DFT results

silicon diffusion along the coincidence-site-lattice interface between iridium (111) and nitrogen-terminated TiN(111), domain-matched at 16:13 surface unit cells, 13.9° twist, TiN carrying strains of 0.8% and 0.8% / DFT (PBEsol) (remark: the same calculation in r2SCAN missed its lab check; an idealized interface) / segregation energy relative to the most stable site in bulk Ir (negative = favourable) -1.34 eV